DFT results

Si (silicon), (001) surface, H-terminated 5.5 Å slab by DFT (PBE) => nucleus-to-nucleus film thickness excluding hydrogen atoms 4.044 angstrom, minimum interatomic distance excluding H atoms 2.352 angstrom
ordered Si₀.₅Ge₀.₅(110) surface [Imm2], H-terminated 3.4 Å slab by DFT (r2SCAN) => nucleus-to-nucleus film thickness excluding hydrogen atoms 1.191 angstrom, minimum interatomic distance excluding H atoms 2.360 angstrom
Ge (germanium), (111) surface, H-terminated 10.0 Å slab by DFT (PBE) => nucleus-to-nucleus film thickness excluding hydrogen atoms 7.364 angstrom, minimum interatomic distance excluding H atoms 2.482 angstrom
ordered Sn₀.₅Ge₀.₅(101̄0) surface [P6₃mc], H-terminated 3.7 Å slab by DFT (r2SCAN) => nucleus-to-nucleus film thickness excluding hydrogen atoms 1.200 angstrom, minimum interatomic distance excluding H atoms 2.618 angstrom
wurtzite silicon carbide(112̄0) surface, H-terminated 10.8 Å slab by DFT (PBEsol) => nucleus-to-nucleus film thickness excluding hydrogen atoms 9.220 angstrom, minimum interatomic distance excluding H atoms 1.874 angstrom